Calculated properties

Crystal	Method	Remark	Bond dissociation energy at 0 K [eV]
gas-phase RuOF4 fragmenting into RuF4 and atomic oxygen	r2SCAN-D4//ωB97X-D3(BJ)	not checked against measurements	3.79